DFT results

Q: What does r2SCAN+rVV10 give for C14H20N2O2S in #2?
A: The heat of formation is -0.08 eV atom⁻¹.

Q: What does r2SCAN meta-GGA give for Zr3CoB7 in Cmcm?
A: The closest B–B contact distance is 1.76 Å, the first-neighbor distance r(Co–B) is 2.21 Å and the first-neighbor distance r(Zr–B) is 2.47 Å.